r²SCAN+rVV10 gives monoclinic MgCs2S3 in #9 a magnetic moment per atom of 0.00 μB/atom.

derived from HSE06, and from the study of self-trapping (r²SCAN, with the carrier's self-interaction removed), with any spin-orbit correction predicts that orthorhombic MoBiCaNaO6 in #33 has a theoretical bandgap with any SOC correction, minus the depth of the electron polaron level of 1.64 eV.

r²SCAN gives tetragonal Al3Au4 in #139 a B0 of 129 GPa.

r²SCAN gives the (107) surface of Zr6Pd2Ag in I4/mmm an E_vac − EF of 3.65 eV.

r²SCAN gives Hf5CN4 in R-3m a mean atomic volume of 11.8 Å3/atom.

r²SCAN predicts that triclinic Zr10Hf5YLiO30 in #1 has a shear elastic modulus of 83 GPa and a Young's modulus of 216 GPa.

r²SCAN+rVV10 predicts that trigonal VAlPbO5 in #144 has a magnetic moment per atom of 0.00 μB/atom.

r²SCAN+rVV10 predicts that hexagonal ZnCu2S3 in #194 has a theoretical E_gap of 0.00 eV.

the study of adsorption in BEEF-vdW (on RPBE's structures) predicts that the (112) surface of tetragonal Cd2PdMg in #139 (slab: large) has a BEEF-vdW ensemble uncertainty in the H adsorption energy of 0.09 eV, a σ(E_ads) of CO from the BEEF-vdW ensemble of 0.15 eV and a BEEF-vdW ensemble uncertainty in the adsorption energy difference between H and CO of 0.09 eV.

r²SCAN with the RPA's correction predicts that a neutral vacancy on the Cu sublattice in cubic Al2CuNi in #225 has a Cu vacancy formation energy with RPA correction of 0.00 eV.

r²SCAN gives K7NaZn4Ge4O15(O2) in P21 a theoretical minimum vertical gap between the valence and conduction bands of 3.34 eV.

r²SCAN+rVV10 predicts that BaSc2Ta2N5 in R-3m has a heat of formation of -1.63 eV atom⁻¹.